Simulation summary

Within LDA, Sr3Tl [P4/mmm, No. 123] (at the lattice parameters of Sr3Al) (remark: doubtful) is found to have a density of states within about 0.2 eV of the Fermi level of 0.970 states/eV per atom and a mean Fermi velocity of 2.952 10⁵ m/s.